Computed values

[PBEsol on HSE06 geometries] 4H-SiC, molybdenum atom occupying a silicon lattice site, 4H polytype, charge 0, spin 1, on the quasi-cubic site of Si, about C3v symmetry, nucleus: Si with 4 C at 1.86 to 1.89 Å, 3.12 Å from the atom with the most spin, mean of 9 alike (remark: the isotropic part lacks core polarization): A_iso(²⁹Si) = -27.0 MHz, b(²⁹Si) (A∥ = a + 2b) = -1.54 MHz
[PBEsol on HSE06 geometries] c-Si, rhodium interstitial, charge +1, spin 1, about Td symmetry, nucleus: Si with 4 Si at 2.35 Å, 5.93 Å from the atom with the most spin, mean of 12 alike (remark: not a gapped ground state in this method; the isotropic part lacks core polarization): A_iso(²⁹Si) = -0.89 MHz, b(²⁹Si) (A∥ = a + 2b) = -0.32 MHz